First-principles data

[PBE] Ni3Fe (I4/mmm), Mn substituting for Fe, 1 in 8: mean density of states in a window of roughly ±0.4 eV centred on EF = 0.994 states/eV per atom, electron spin polarization in an energy window around EF = -52.00 %, net magnetic moment of the simulation cell (spin only) = 37.47 Bohr magnetons, maximum local spin moment = 3.143 Bohr magnetons
[PBEsol] Ag4OF (P2/m): mean density of states in a window of roughly ±0.4 eV centred on EF = 0.267 states/eV per atom, energy of mixing ΔE_mix (reference states: Ag2F and Ag2O, both in space group P-3m1) = -9.474 meV per atom
[PBEsol] Pd2SiGe (Pmc21): mean density of states in a window of roughly ±0.4 eV centred on EF = 0.262 states/eV per atom
[PBE] Zr2AlN MAX phase, P_N, 1 out of 8: mean density of states in a window of roughly ±0.4 eV centred on EF = 0.381 states/eV per atom
[PBE] HfWTi2O8 (No. 35), Mo_Ti (site 2 of 2), 1 out of 4: mean density of states in a window of roughly ±0.4 eV centred on EF = 0.372 states/eV per atom, electron spin polarization in an energy window around EF = 15.54 %
[PBE] CoNi3Si8 (No. 65), V_Si^{0} (next to 4 Ni), 24-atom host supercell: mean density of states in a window of roughly ±0.4 eV centred on EF = 0.276 states/eV per atom
[PBE] C11b NbSi2, Zr_Nb, 1 out of 9: mean density of states in a window of roughly ±0.4 eV centred on EF = 0.365 states/eV per atom
[LDA] NiAl7 (No. 2): mean density of states in a window of roughly ±0.4 eV centred on EF = 0.419 states/eV per atom
[r2SCAN] CrMnO4 (No. 65), Cl_O (next to 1 Cr and 2 Mn), 1 out of 16: mean density of states in a window of roughly ±0.4 eV centred on EF = 0.206 states/eV per atom, electron spin polarization in an energy window around EF = -97.54 %, net magnetic moment of the simulation cell (spin only) = 3 Bohr magnetons, maximum local spin moment = 2.346 Bohr magnetons
[PBE] IrCo2Ni2Al5 (No. 160), Sn_Al (next to 4 Co and 4 Ni), 20% Sn substitution: mean density of states in a window of roughly ±0.4 eV centred on EF = 0.568 states/eV per atom, net magnetic moment of the simulation cell (spin only) = 0.000 Bohr magnetons, maximum local spin moment = 0.000 Bohr magnetons
[LDA] La3GaBr3 (Pm-3m), Cl substituting for Br, 1 in 12: mean density of states in a window of roughly ±0.4 eV centred on EF = 0.304 states/eV per atom
[r2SCAN] Ruddlesden–Popper Sr3Ir2O7 (No. 68) (remark: doubtful): mean density of states in a window of roughly ±0.4 eV centred on EF = 0.509 states/eV per atom